First-principles data

Compound, Space group, System, Method, Remark, Result
Mg2Ga2S5, P-3m1, -, rVV10, -, lowest ω_opt(Γ) (< 0 if imaginary) 40.57 cm-1
tetragonal CoPt4Ni, #123, -, HSE06, -, enthalpy of formation -0.4 eV atom⁻¹
tetragonal Na2CdGeSe4, #82, -, rev-vdW-DF2, doubtful: it includes the strain energy of another functional's geometry, enthalpy of formation -0.7 eV atom⁻¹
tetragonal Nb4Co, #87, on the lattice of Nb4Rh, r2SCAN, without LO-TO splitting, ω_max(Γ) 240 cm-1
rhombohedral Cd3HgS2Se2, #160, -, r2SCANh, -, computed bandgap energy 1.1 eV
orthorhombic Cd2AlNO2, #36, -, LDA, doubtful: it includes the strain energy of another functional's geometry, enthalpy of formation -1.5 eV atom⁻¹
tetragonal KZnSb, #129, -, HSE06, -, computed bandgap energy 0.0 eV
orthorhombic TaMoRhPt, #47, -, SCAN+rVV10, -, enthalpy of formation -0.6 eV atom⁻¹